Calculated properties

DFT-r2SCAN run on cubic Laves phase ZrNi2 finished: bulk modulus B_0 = 181 GPa
DFT-r2SCAN run on YAgGa2Al2 in P-3m1 finished: Fermi-level DOS projected onto Y 4d orbitals (per eV per Y atom) = 0.18, Fermi-level DOS projected onto Ag 4d orbitals (per eV per Ag atom) = 0.030, Fermi-level DOS projected onto Ga 4s orbitals (per eV per Ga atom) = 0.067, Fermi-level DOS projected onto Ga 4p orbitals (per eV per Ga atom) = 0.12, Fermi-level DOS projected onto Al 3p orbitals (per eV per Al atom) = 0.078